[r²SCAN on HSE06 geometries] diamond (C), vacancy–H defect pair (v_C–H_i), defect charge -1, total spin 1, approximate point group C3v (remark: such values missed their lab check; not corrected for spin contamination): electron spin dipole-dipole part of the fine-structure parameter D = 3078 MHz, absolute value of the rhombic ZFS parameter E (spin-spin part) = 0.00 MHz
[r²SCAN on HSE06 geometries] ZnO, interstitial N atom (N_i), +1 charge state, spin-1, near-Cs symmetry (remark: such values missed their lab check; not corrected for spin contamination): electron spin dipole-dipole part of the fine-structure parameter D = 32790 MHz, absolute value of the rhombic ZFS parameter E (spin-spin part) = 315 MHz